| Crystal | System | Functional | Remark | Result |
|---|---|---|---|---|
| bare (-111) surface of monoclinic ZrO2 | Ti atom (bonded to 4 Cl, and to O of the surface) of intact adsorbed TiCl4, adsorbate coverage of 0.75 per nm² | r2SCAN ΔSCF on r2SCAN+rVV10 geometries | not checked against measurements; less sure for a transition metal in a compound | Ti 2p3/2 BE shift, initial-state part (reference: Ti bonded to 4 Cl in gas-phase TiCl4) -0.26 eV |
| β-Si3N4(10-10) with 4.5 NH2 and 4.5 NH per nm², after replacing 1.5 NH2 per nm² by Cl | reaction NH2(surface) + HCl(g) → Cl(surface) + NH3(g), 1.32 nm² cell | RPBE//r2SCAN+rVV10 | not checked against measurements | coverage-averaged reaction energy, 0 → this coverage -0.31 eV; ΔEr averaged over the coverage interval starting at 0.8 nm⁻² and ending at this coverage -0.25 eV |